Computed values

Calculations on the Ca_Ga–F_i pair in wurtzite GaN (charge -1, spin 1/2, about C1 symmetry, nucleus: Ga with 4 N at 1.89 to 1.94 Å, 1.89 Å from the atom with the most spin) with DFT-HSE06 yield a ⁶⁹Ga quadrupolar coupling constant CQ of 18.6 MHz, an electric field gradient asymmetry parameter of 0.38, a Voronoi spin population of the atom of -0.002 electrons, an integrated s spin density inside the atomic PAW sphere of -0.007 electrons, an integrated p spin density inside the atomic PAW sphere of -0.006 electrons and a d-projected spin magnetization within the atom's PAW sphere of 0.013 electrons.
With r2SCAN on HSE06 geometries, we obtain for the point defect Re_Ga in monoclinic Ga2O3 (charge +3, spin 1/2, on the Ga site with 6 O at a mean 2.00 Å, about Cs symmetry, nucleus: Ga with 4 O at 1.81 to 1.92 Å, 3.42 Å from the atom with the most spin, mean of 2 alike) a ⁶⁹Ga quadrupolar coupling constant CQ of 35.5 MHz and a Voronoi spin population of the atom of 0.008 electrons.